PBEsol + Landauer transport gives Ti at the Σ3 (112) symmetric tilt boundary with a [11̄0] tilt axis in fcc copper (substitutional solute on the Cu site, 1.6 atoms nm⁻²) (remark: the same calculation in r2SCAN missed its lab check on pure metals' clean boundaries; may not be converged) an impurity-induced excess boundary resistance (resistance × area) of 0.29 fΩ m², a specific resistance of 0.394 fΩ m², an electron reflection coefficient R (mean) of 30.8 % and a G/A (Landauer) of 0.7805 ×10¹⁵ S/m².

r2SCAN+rVV10 predicts that wurtzite-structure AlN containing 16.7 at.% zinc and 16.7 at.% germanium relative to total cations (fully relaxed Al₃₂Zn₈Ge₈N₄₈ supercell, one special quasi-random structure) (remark: this method missed its lab check) has an ε∞ perpendicular to c of 4.68 and an ε∞,∥ of 4.87.

DD-r2SCAN + one-dimensional multiphonon theory with HSE06 coupling predicts that Rh on Si's site in β-Si3N4 (P63/m) (net spin 1 μB at charge -2 and 0 μB at charge -3, in a metastable form at charge -2) (remark: one charge is never the lowest (negative U); the spin is unsure; a lower electronic state was found; the carrier changes its orbital on the way; one vibration describes it poorly; the repulsion is overstated; such values missed their lab check badly, and real capture can be far faster) has an electron-capture cross section of the -2 charge state at room temperature, direct multiphonon process of 1.1e-19 cm².

r2SCAN+rVV10 on r2SCAN geometries gives an extra Sr atom in organosilicate glass (SiCOH) with one methyl group to each Si (in charge state +2, EF = (E_VBM + E_CBM)/2, averaged over the most favourable site per cell) (remark: not checked against measurements; the glass is a bond-switching model) a solution energy with respect to elemental bulk Sr of -1.18 eV and an insertion energy relative to an isolated Sr atom of -3.15 eV.

RPBE ΔSCF on r2SCAN+rVV10 geometries gives a Cl atom (bonded to 3 Mo of the surface; one of 2 alike) of reacted BCl3 (split into BCl (on Mo) and 2 × Cl (on Mo)) on pristine Mo(110) (adsorbate coverage of 0.89 per nm²) (remark: its lab check passed, but had no case like this; other products may be lower) an EB(Cl 2p3/2) (EF = 0, calibrated to one experimental line) of 199.40 eV.

HSE06 on r2SCAN geometries predicts that Ru interstitial in hydrogenated amorphous silicon carbonitride (a-SiCN:H, 39 at.% H) (cell average, taking the minimum-energy configuration from each cell) (remark: not checked against measurements; the glass is a bond-switching model; charge or spin leaves the guest in some cells; an electronic state is unsure; inside a band) has a (+3/+2) triple donor level above the valence band of -0.84 eV.

r2SCAN on r2SCAN+rVV10 geometries gives a C atom (bonded to 3 H and N; one of 8 alike) of intact adsorbed Zr(NMe2)4 on bare TiN (100) substrate (adsorbate coverage of 0.86 per nm²) (remark: the hole is probably overscreened in this small cell) a QTAIM charge of C in the presence of the core hole, including the hole's charge of -0.81 e and an adsorbate's uptake of Bader electrons in response to core ionisation (overstates the charge transfer) of 0.63.

ωB97X-D3(BJ) gives gaseous GeBrI2⁺ (singlet, cation of: bromodiiodogermyl radical) a germanium–bromine distance of 2.204 Å, a r(Ge-I) (center to ligand) of 2.382 Å, a Br–Ge–I angle of 119 ° and a θ_I-Ge-I of 123 °.

optB88-vdW//rev-vdW-DF2 gives the reaction Ru(CH2CHCH2)2(cod)(g) + 28 N2O(g) → Ru(s) + 14 CO2(g) + 11 H2(g) + 28 N2(g) (cod: 1,5-cyclooctadiene) (remark: this method missed its lab check, putting depositions too far uphill) an electronic energy change of the reaction, ΔE of -65.21 eV, a reaction free energy ΔG(T = 200 °C, pi = 1 bar for each gas) of -84.69 eV, a reaction free energy ΔG(T = 300 °C, pi = 1 bar for each gas) of -88.07 eV and a reaction free energy ΔG(T = 400 °C, pi = 1 bar for each gas) of -91.53 eV.

one-shot HSE06 on r2SCAN+rVV10 orbitals and geometries gives a substrate-free (001) film of beta-Ga₂O₃ (C2/m) made up of 6 cationic layers (indices based on a 12.2 × 3.0 × 5.8 Å unit cell, +2% in-plane biaxial strain, no adsorbates) (remark: not checked against measurements) a surface energy γ (mean of both faces, relative to the equally strained crystal) of 1.18 J m-2, an energy relative to the bulk β (C2/m) phase without strain of 257.4 meV per cation and an energy of the equally strained crystal that it was cut from relative to the bulk β (C2/m) phase without strain of 19.5 meV per cation.

HISS predicts that interstitial H in diamond-cubic Ge (Fd-3m) (net spin 1 μB at charge 0 and 0 μB at charge -1, in a metastable form at charge 0) (remark: one charge is never the lowest (negative U); such values missed their lab check) has a relaxation energy in charge state 0, from the equilibrium geometry of charge state -1 of 0.15 eV, a mean number of phonons emitted (Huang–Rhys factor) on relaxing in charge state 0 from the charge -1 geometry of 10, an effective vibrational quantum ħΩ at charge 0 along the generalized coordinate Q between charge states 0 and -1 of 14 meV, a relaxation energy in charge state -1, from the equilibrium geometry of charge state 0 of 0.22 eV, a mean number of phonons emitted (Huang–Rhys factor) on relaxing in charge state -1 from the charge 0 geometry of 12 and an effective vibrational quantum ħΩ at charge -1 along the generalized coordinate Q between charge states 0 and -1 of 18 meV.

r2SCAN-D4//ωB97X-D3(BJ) predicts that gaseous RhH⁻ (doublet, anion of: rhodium monohydride) has a quartet–doublet electronic energy gap (EQ − ED) of 0.61 eV.